Calculated properties

[r²SCAN] V2WRu [Fm-3m, #225]: D(E_F) with spin-orbit interaction = 0.29 per eV per atom, cohesive energy including spin-orbit coupling = 5.98 eV/atom
[r²SCAN] Mg6AgAu3 [P21/m, #11]: D(E_F) with spin-orbit interaction = 0.28 per eV per atom
[r²SCAN] Pd4Pt2Bi [C2/m, #12]: D(E_F) with spin-orbit interaction = 0.87 per eV per atom
[r²SCAN] SrPt5P2 [Immm, #71]: D(E_F) with spin-orbit interaction = 0.56 per eV per atom
[r²SCAN] La2MgAu3Zn4 [P-4m2, #115]: D(E_F) with spin-orbit interaction = 0.60 per eV per atom
[r²SCAN] Mg14NbBi [P-6m2, #187]: D(E_F) with spin-orbit interaction = 0.50 per eV per atom
[r²SCAN] Pt5InAs [P4/mmm, #123]: D(E_F) with spin-orbit interaction = 0.14 per eV per atom
[r²SCAN] VNiAu [I4mm, #107]: D(E_F) with spin-orbit interaction = 0.45 per eV per atom
[r²SCAN+rVV10] PtSnS3 [Pnma, #62]: D(E_F) with spin-orbit interaction = 0.06 per eV per atom
[r²SCAN] TaNiRuCu [Pmmm, #47]: D(E_F) with spin-orbit interaction = 0.18 per eV per atom, cohesive energy including spin-orbit coupling = 5.75 eV/atom
[r²SCAN+rVV10] Ag3IrCl7 [Cm, #8]: D(E_F) with spin-orbit interaction = 0.52 per eV per atom
[r²SCAN] Ni6CuSb [P-6m2, #187]: D(E_F) with spin-orbit interaction = 0.81 per eV per atom
[r²SCAN] Hf4RhIn [P4/mmm]: D(E_F) with spin-orbit interaction = 0.57 per eV per atom
[r²SCAN] SrMg2Pt3 [P6/mmm]: D(E_F) with spin-orbit interaction = 0.40 per eV per atom
[r²SCAN] PtCu [P-6m2]: D(E_F) with spin-orbit interaction = 0.41 per eV per atom, cohesive energy including spin-orbit coupling = 4.67 eV/atom
[r²SCAN] YAu5Al2 [Immm, #71]: D(E_F) with spin-orbit interaction = 0.32 per eV per atom
[r²SCAN] BaMgPt2Ga2 [P-3m1, #164]: D(E_F) with spin-orbit interaction = 0.44 per eV per atom
[r²SCAN] La3Pt2Ge4 [C2/m, #12]: D(E_F) with spin-orbit interaction = 0.48 per eV per atom
[r²SCAN] Y8RhPt5 [I-4, #82]: D(E_F) with spin-orbit interaction = 0.47 per eV per atom, cohesive energy including spin-orbit coupling = 5.62 eV/atom
[r²SCAN] CaLaPt2Ga2 [P-3m1, #164]: D(E_F) with spin-orbit interaction = 0.59 per eV per atom
[r²SCAN] V2WRh9 [R-3m]: D(E_F) with spin-orbit interaction = 0.57 per eV per atom, cohesive energy including spin-orbit coupling = 5.72 eV/atom
[r²SCAN] Ta4AlC2 [Cmcm, #63]: D(E_F) with spin-orbit interaction = 0.34 per eV per atom, cohesive energy including spin-orbit coupling = 7.52 eV/atom
[r²SCAN] HfCo4Al3 [P4/mmm, #123]: D(E_F) with spin-orbit interaction = 0.24 per eV per atom, cohesive energy including spin-orbit coupling = 4.92 eV/atom
[r²SCAN] YPt2Al [Pnma, #62]: D(E_F) with spin-orbit interaction = 0.50 per eV per atom, cohesive energy including spin-orbit coupling = 5.71 eV/atom